1. InGaPSb in Cm, #8: DFT-r2SCAN (remark: doubtful: the gap is so narrow that the bands may be crossed or inverted) calculated direct band gap 0.017 eV
2. stannite copper cadmium tin selenide, Pd-for-Cu substitution (PdCu), x_Pd = 25%: DFT-HSE06 calculated widest DOS gap near the Fermi level E$_F$ 0.537 eV, calculated energy gap between occupied and unoccupied states 0.000 eV [measured: undoped Cu2CdSnSe4 (stannite, I-42m): band gap 0.9 eV (298 K)]
3. CsAcS2 in R-3m: HSEsol calculated electronic band gap 3.48 eV
4. A15 Ta$_3$Au in Pm-3n, #223, La-for-Ta substitution (LaTa), on 1 of 24 sublattice sites: DFT (LDA) N(E) within ~0.4 eV of E$_F$ 1.024 states/eV per atom
5. Mn2CoB2 in Cmmm: WC N(E) within ~0.4 eV of E$_F$ 0.796 states/eV per atom, spin polarization near the Fermi level 0.14 %, maximum local spin moment 1.764 μB
6. Nb3W4 in R-3m, neutral Nb-on-W antisite (next to 4 Nb and 4 W), 28-atom cell: DFT-r2SCAN N(E) within ~0.4 eV of E$_F$ 0.610 states/eV per atom
7. Y-Ag-In compound Y$_3$Ag$_2$In in P4/mmm, #123: DFT (LDA) N(E) within ~0.2 eV of E$_F$ 0.761 states/eV per atom
8. Ga$_9$Al$_{16}$Pb$_2$P$_{18}$As$_9$ in Imm2, #44, pair arrangement: intermediate: DFT-r2SCAN (remark: doubtful: the cell, or its vacuum, may be too small for this result) pair interaction energy (negative = attractive) -0.143 eV
9. Ta$_4$WC$_2$N$_3$ in P3m1, #156, neutral N vacancy defect (VN) (site 1 of 3), 40-atom supercell, elemental reference states: DFT-PBEsol defect formation energy 4.41 eV
10. Ni-Pt compound NiPt in I4$_1$/amd, #141, (001)-oriented surface, 3.8-Å-thick slab: DFT-HSE06 calculated electronic band gap 0.00 eV [measured: bulk Pt0.5Ni0.5 (alloy, disordered fcc, Fm-3m): band gap 0 eV (a metal, no gap)]
11. Hg2SeTe in Pmn21: DFT-PBEsol E$_{form}$ -0.17 eV atom⁻¹
12. MgPd7Sb2As2 in C2/m, Pb substituting for As, 1 in 8: HSE03 N(E) within ~0.4 eV of E$_F$ 0.380 states/eV per atom
13. stannite-type Cu$_2$CdSiTe$_4$, Zn-for-Cu substitution (ZnCu), on 1 of 8 sublattice sites: DFT-HSE06 (remark: doubtful: it includes the strain energy of another functional's geometry) substitution energy 0.72 eV
14. BaMgH4 in Cmcm, (110) surface, 11.8 Å film: r²SCAN+SOC surface energy per unit area 0.59 J m-2
15. Li-Ca-Bi compound LiCaBi in Pnma, #62, (100)-oriented surface, 11.5-Å-thick slab: DFT-PBEsol calculated electronic band gap 0.43 eV
16. MoRh5Ga4 in P4/mmm: N12 N(E) within ~0.2 eV of E$_F$ 0.481 states/eV per atom
17. Pd6Ga8Al in R-3: MGGAC N(E) within ~0.4 eV of E$_F$ 0.241 states/eV per atom
18. rocksalt magnesium selenide in Fm-3m, #225: AM05 volume per atom 20.7 Å³ per atom
19. Al$_2$C (aluminum carbide) in P-3m1, #164, (11-20)-oriented surface, 4.6-Å-thick slab: DFT-r2SCAN N(E) within ~0.2 eV of E$_F$ 0.365 states/eV per atom
20. La$_2$PdSi$_3$ (lanthanum palladium silicide) in P6/mmm, #191, neutral Pd-on-La antisite defect (PdLa) (next to 12 Si), 24-atom supercell, elemental reference states: PET-MAD-S 1.6 (machine-learned potential) defect formation energy 2.85 eV
21. LuBiO4 in C2/c, neutral Lu vacancy, 24-atom cell, from the pure elements: SCAN+rVV10 (remark: doubtful: it includes the strain energy of another functional's geometry) defect formation energy 15.24 eV
22. Fe2CoAl in F-43m, (110) surface, 9.9 Å film: optB88-vdW calculated electronic band gap 0.00 eV
23. ScIn$_2$Ga$_2$N$_5$ (scandium indium gallium nitride) in Cm, #8: DFT-r2SCAN volume per atom 13.6 Å³ per atom
24. ScMnCo2C in P2/m, neutral Co vacancy, 30-atom cell: BEEF-vdW N(E) within ~0.4 eV of E$_F$ 0.774 states/eV per atom, spin polarization near the Fermi level -40.18 %, cell spin magnetic moment 11.62 μB, maximum local spin moment 1.548 μB